SrAuZn2Sn (space group I4mm), neutral missing Au atom (VAu), 25-atom supercell, referenced to the pure elements by r2SCAN+D3(BJ)+SOC => energy of formation 1.53 eV